At the HSE06 level, Tl2NiBr5 (space group I4mm) (remark: doubtful) shows a hole effective mass m<sub>h</sub>* harmonically averaged over directions of 0.651 m_0.
According to r²SCAN, Ag<sub>2</sub>UO<sub>4</sub> (silver uranium oxide) (space group I4/mmm) has an atomic volume of 15.4 Å³/atom.
According to MACE-MPA-0+D3(BJ) (machine-learned potential), CdZn<sub>4</sub>S<sub>2</sub>Te<sub>3</sub> (space group R3m) has an atomic volume of 25.9 Å³/atom.
According to PET-MAD-S 1.6+D3(BJ) (machine-learned potential), 1T-HfS2 (space group P-3m1) (+3.6% uniaxial strain along [1-100]) has an energy relative to the unstrained structure of 11.35 meV/atom and a uniaxial stress (+ tensile, − compressive) of 4.516 GPa.
At the HSE06 level, CsKLiSb (cesium potassium lithium antimonide) (space group R3m) shows an E<sub>form</sub> of -0.48 eV/atom.
According to HSE06, BaCN2 (space group R-3m) (-0.5% biaxial strain in the (0001) plane) has an a-axis lattice constant of 4.276 Å, a lattice parameter c of 15.38 Å, a ρ<sub>calc</sub> of 3.628 g/cm^3, a mean NN distance of 1.624 Å, a minimum distance from C to its nearest neighbors of 1.229 Å and a longest C–X distance (X = first-shell neighbor) of 1.229 Å. Experimentally, unstrained BaCN2 (orthorhombic, Pn21a or Pnma) has a density of 3.11 g/cm³ (single crystal, X-ray density, X-ray diffraction).
According to r2SCAN+D4, NaCuC<sub>2</sub> (sodium copper carbide) (space group P4/mmm) (+2% biaxial strain in the (110) plane, other dimensions held) has a lowest Γ-point phonon frequency excluding acoustic modes (imaginary reported as negative) of 98.94 cm-1.
At the r²SCAN level, the V-Ru-Co-Pt compound VRuCoPt (space group Pmmm) shows a density of electronic states g(E) within roughly 0.4 eV on either side of the Fermi level of 0.735 states/eV per atom and a highest Gamma-point phonon wavenumber of the calculated cell of 278.9 cm-1.
According to LDA, Pb<sub>4</sub>Cd<sub>2</sub>S<sub>3</sub>Se<sub>3</sub> (space group C2/m) has an atomic volume of 24.1 Å³/atom.
At the r²SCAN level, BaN<sub>2</sub> (barium pernitride) (space group C2/c) shows a density of electronic states g(E) within roughly 0.2 eV on either side of the Fermi level of 0.476 states/eV per atom.
At the r²SCAN level, the Pt-Pd compound PtPd<sub>2</sub> (space group Cmcm) shows an atomic volume of 15.0 Å³/atom.
At the SevenNet-l3i5 (machine-learned potential) level, Cu3PSe4 (space group P-43m) (+0.5% biaxial strain in the (001) plane) (remark: without LO-TO splitting) shows a highest Γ-point phonon frequency of 271 cm-1.
At the r²SCAN level, LiAgGa2Te4 (space group I-4) shows an atomic volume of 30.3 Å³/atom.
At the PET-OMat-S (machine-learned potential) level, Ba<sub>2</sub>NiSeO<sub>6</sub> (space group Fm-3m) (remark: not the ground state) shows a polycrystalline shear modulus in the Voigt-Reuss-Hill approximation of 67.78 GPa, an aggregate Young's modulus Y (VRH) of 172.1 GPa, a second-order elastic constant C<sub>11</sub> of 182.1 GPa, a second-order elastic constant C<sub>12</sub> of 95.70 GPa, a second-order elastic constant C<sub>44</sub> of 91.69 GPa and a ν<sub>H</sub> of 0.270.
At the HSE12+SOC level, the La-Pd-Ir-Ga compound La<sub>2</sub>PdIrGa<sub>4</sub> (space group Amm2) shows a density of electronic states g(E) within roughly 0.2 eV on either side of the Fermi level of 0.403 states/eV per atom.
At the r²SCAN level, Al<sub>5</sub>N<sub>2</sub>Sb<sub>3</sub> (space group Imm2) shows an atomic volume of 19.7 Å³/atom.
At the HSE06 level, HfMn<sub>2</sub>S<sub>6</sub> (hafnium manganese sulfide) (space group P-3m1) shows a magnetic moment per atom of 0.67 μ_B/atom.
At the LDA level, Ag2CdZrTe4 (space group I-42m) (remark: doubtful: it includes the strain energy of another functional's geometry) shows an E<sub>form</sub> of -0.24 eV/atom.
According to LDA, FeCuN (space group P4/nmm) (at 4 GPa) has a calculated band gap E<sub>g</sub> of 0.00 eV.
At the r2SCAN+D3(BJ)-ATM level, Al (aluminum) (space group Cmcm) shows a density of electronic states g(E) within roughly 0.2 eV on either side of the Fermi level of 0.367 states/eV per atom and an average Fermi velocity of 13.31 10⁵ m/s.
At the PBEsol level, the Hf-Au-Ag compound Hf<sub>2</sub>Au<sub>3</sub>Ag (space group P4mm) shows a density of electronic states g(E) within roughly 0.2 eV on either side of the Fermi level of 0.490 states/eV per atom, a second-order elastic constant C<sub>11</sub> of 175.5 GPa, a second-order elastic constant C<sub>12</sub> of 175.4 GPa, a second-order elastic constant C<sub>13</sub> of 125.8 GPa, a second-order elastic constant C<sub>33</sub> of 292.1 GPa and a second-order elastic constant C<sub>44</sub> of 67.02 GPa.
At the r²SCAN level, La<sub>2</sub>Br<sub>4</sub>ICl (space group Amm2) shows an atomic volume of 33.7 Å³/atom.
At the HSE06 level, the Ta-Pt compound TaPt<sub>2</sub> (space group Cmcm) (+1.5% shear strain between [001] and [100]) shows a density of electronic states g(E) within roughly 0.2 eV on either side of the Fermi level of 0.279 states/eV per atom, an energy relative to the unstrained structure of 1.298 meV/atom and a shear component of the stress tensor of 1.685 GPa.
At the r²SCAN level, the Lu-Sc-Ti-Co compound LuScTi<sub>4</sub>Co<sub>6</sub> (space group I4/mmm) (at 7.5 GPa) shows a relative volume variation of -4.825 %.